First-principles data

| Crystal | Space group | System | Functional | Remark | Result |
|---|---|---|---|---|---|
| ZrHfO4 | P-1 | Ga-for-Hf substitution, ordered alloy, chemical potentials referenced to the elemental phases | DFT-HSE06 | a hybrid suits this metal reservoir poorly; not checked against measurements | formation energy at the VBM for charge state +1 6.87 eV |
| amorphous In-Ga oxide (In:Ga = 3:1) | - | O atom (neighbours In at 2.06 Å (which has 5 O), In at 2.14 Å (5 O), In at 2.36 Å (6 O), In at 2.42 Å (6 O); 3.62 Å from the defect) at an O vacancy (charge +2; the missing O was bonded to 4 In; nearest metals In at 2.1 Å, In at 2.2 Å, In at 2.4 Å, In at 2.6 Å and In at 3.5 Å) | r2SCAN with half a core hole | such values missed their lab check; a learned potential made the glass; the structure isn't a minimum in HSE06 | O K-edge XAS onset shift vs. the same atom in the defect-free structure -0.05 eV; shift in the center of gravity of the O K-edge absorption relative to the same atom without the defect -0.31 eV |
| a-In-Zn-O (cation ratio In:Zn = 5:1) | - | O atom (neighbours In at 2.12 Å (which has 5 O), In at 2.12 Å (6 O), In at 2.18 Å (6 O), Zn at 2.32 Å (5 O)), pristine, quenched model 7, 1 eV broadening, energies calibrated against the measured ZnO peak | LAK with a full core hole on r2SCAN geometries | such values missed their lab check; a learned potential made the glass | rising-edge energy at 0.25 Mb in the O K-edge absorption spectrum 531.47 eV; centre of gravity of the oxygen K-edge X-ray absorption spectrum over 528–548 eV 538.22 eV; O K-edge XAS peak position (1st of 4 peaks) 533.7 eV; O K-edge NEXAFS peak energy (2nd peak out of 4) 538.7 eV; O K-edge photoabsorption peak location (no. 3 of 4) 540.7 eV; energy position of peak 4 of 4 in the O K-edge X-ray absorption near-edge structure 545.5 eV |
| sodium and gallium co-doped zinc blende ZnO, 8.33 at.% Na and 8.33 at.% Ga on the cation sublattice | - | fully relaxed, single Zn40Na4Ga4O48 SQS | DFT (LDA) | the same calculation in HSE06 missed its lab check | calculated E_gap (counting any defect levels) 0.59 eV |
| an O vacancy near the interface of Al2O3 on Al0.25Ga0.75N(0001) | - | 2.7 Å into the amorphous Al2O3 from interface 1, the Ga face, (0001), of Al0.25Ga0.75N against Al2O3, total charge +2, reaction: H in the O vacancy + H on a nearby anion → the vacancy + H2 | r2SCAN + transition-state theory with a kT/h prefactor | one path at one site in one model; not checked against measurements | common logarithm of the forward rate coefficient in s⁻¹, with zero-point correction, at 125 °C -0.1; common logarithm of the forward rate coefficient in s⁻¹, with zero-point correction, at 400 °C 5.4 |
| anatase (TiO2) | - | Co-for-Ti substitution, spin-polarized, total moment 3 μB at charge state +2 and 2 μB at charge state +1, not the lowest-energy structure but a metastable one at charge state +1 | DFT-r2SCAN | the same atoms are lower as another defect; the spin is unsure; the host itself traps this carrier about as well; this method missed its lab check | trap level Et − Ev (2+/1+) 0.14 eV; trap depth Ec − Et (2+/1+) 2.38 eV |
| short-circuited Ir/o-Hf0.5Zr0.5O2/Ir heterostructure (polar Pca2_1 phase, all layers (111)-oriented) | - | 6 cation planes thick, ordered alloy, fcc Ir strained to fit the film, abrupt single-domain model, polarization counted from cubic fluorite, with 1/2 O removed for each outermost cation at its top interface, polarized away from the top interface, at the interface that the polarization points away from | r2SCAN+rVV10 | not checked against measurements | interlayer spacing between the last cation layer of the film and the first electrode layer 2.59 Å; buckling of the interfacial electrode plane 0.22 Å; areal Bader charge density of the nearer half of the electrode -3.32 e/nm²; ⟨q_Bader⟩ of the film's outermost O atoms -1.25 e; Δz_max of the film's O beyond its outermost cations 0.55 Å |
| the transition state of the gas-phase ligand exchange ScBr3 + SiF4 → ScBr2F + SiBrF3 | - | singlet path | ωB97X-D3(BJ) | - | breaking scandium–bromine bond distance 2.55 Å; bond order (Mayer) of the Sc–Br bond undergoing cleavage 0.66; breaking silicon–fluorine bond distance 1.76 Å; bond order (Mayer) of the Si–F bond undergoing cleavage 0.70; bond-forming Sc···F distance 2.04 Å; Mayer's bond order for the nascent scandium-fluorine bond 0.34 |